r2SCAN+rVV10 predicts that cubic BiLi2Na (space group No. 225) has an incompressibility of 28 GPa. r²SCAN gives cubic In7Ca (space group No. 225) an incompressibility of 42 GPa. r²SCAN gives orthorhombic Ir2NdB2 (space group No. 70) an incompressibility of 204 GPa. r²SCAN gives Mn6Fe7 (space group I4/mmm) an incompressibility of 111 GPa. r²SCAN predicts that trigonal GaCoFe (space group No. 164) has an incompressibility of 156 GPa. r2SCAN+rVV10 predicts that monoclinic LaSeS (space group No. 14) has an incompressibility of 74 GPa. r2SCAN+rVV10 predicts that trigonal Ga2Se (space group No. 164) has an incompressibility of 48 GPa. r²SCAN gives trigonal CdMg2O3 (space group No. 164) an incompressibility of 158 GPa. r2SCAN+rVV10 predicts that tetragonal MoO5P (space group No. 85) has an incompressibility of 67 GPa. r2SCAN+U gives cubic TiNi2O4 (space group No. 227) an incompressibility of 196 GPa. r2SCAN+rVV10 gives Zr2PdSb3 (space group P-4m2) an incompressibility of 110 GPa. r²SCAN predicts that alpha-Ti (space group P63/mmc) has an incompressibility of 118 GPa. As measured, Ti (P63/mmc) has a bulk modulus of 108 GPa (hcp). r²SCAN predicts that IrSbTe (space group P213) has an incompressibility of 133 GPa. r²SCAN predicts that hexagonal AlDyCO (space group No. 186) has an incompressibility of 167 GPa. r²SCAN predicts that orthorhombic AlLaCaO4 (space group No. 63) has an incompressibility of 168 GPa. r²SCAN gives orthorhombic Zn4Ge2O10 (space group No. 44) an incompressibility of 92 GPa. r²SCAN predicts that cubic ZnHf (space group No. 221) has an incompressibility of 126 GPa. r2SCAN+rVV10 gives wurtzite LiBr (space group P63mc) an incompressibility of 22 GPa. In experiments on LiBr (Fm-3m), the bulk modulus is 24.3 GPa (isothermal, static compression). r²SCAN gives GaAl3N4 (space group Pm) an incompressibility of 207 GPa. r²SCAN gives orthorhombic Co5LaGe3 (space group No. 62) an incompressibility of 115 GPa. r2SCAN+rVV10 gives rhombohedral ZnCd4S5 (space group No. 160) an incompressibility of 65 GPa. r²SCAN predicts that cubic In5Lu3O12 (space group No. 230) has an incompressibility of 147 GPa. r²SCAN predicts that monoclinic Be2ZnS3 (space group No. 9) has an incompressibility of 90 GPa. r2SCAN+rVV10 gives monoclinic In3AuO6 (space group No. 12) an incompressibility of 100 GPa.